According to r2SCAN with the coupling to phonons, CaHgIn2 (I4/mmm) has an electronic specific heat coefficient γ calculated with r2SCAN of 6.50 mJ/(mol K²).

At the r²SCAN level, NaNb2O4(AsO4) (P21/c) shows a maximum directional lattice thermal conductivity at 300 K from the Boltzmann transport equation with r2SCAN of 2.78 W/(m·K).

At the r²SCAN level, Zn3ScAlO6 (R3m) shows a ΔEf of -2.51 eV per atom.

According to r2SCAN+rVV10, Na2ReBr6 (P21/c) has a net magnetic moment μ of 0.00 Bohr magnetons per atom.

According to r2SCAN+U, MgV5O10 (P1) has a thermal-conductivity-weighted median phonon mean free path Λ50 at 300 K (Boltzmann transport, r2SCAN with Hubbard U) of 18.7 nm and a four-phonon scattering fraction for heat-carrying modes at 300 K from the Boltzmann transport equation with r2SCAN+U of 11.1 %.

At the r²SCAN level, Zn2In2O5 (Cm) shows a net magnetic moment μ of 0.00 Bohr magnetons per atom.

At the r2SCANh, of the electrons alone, at long wavelengths level, calcium thiogallate (CaGa2S4) (Fddd) shows a birefringence of 0.220 and a refr. index of 2.231.

At the HSE level, Cu2GeO3 (Cmc21) (temperature: 300) shows a κL along the highest-κL direction (BTE, HSE06, 300 K) of 3.25 W/(m·K), a directionally averaged lattice thermal conductivity κL of the isotopically pure crystal at 300 K from the HSE06 phonon BTE of 2.47 W/(m·K), a four-phonon scattering fraction for heat-carrying phonons at 300 K (BTE, HSE06) of 25.6 %, a Λ at κ_cum/κL = 0.5 (HSE06 phonon BTE, 300 K) of 7.8 nm, a lattice thermal conductivity κa at 300 K (Boltzmann transport, HSE06 hybrid functional) of 3.25 W/(m·K) and a lattice thermal conductivity along the b axis at 300 K from the Boltzmann transport equation with HSE06 of 2.31 W/(m·K).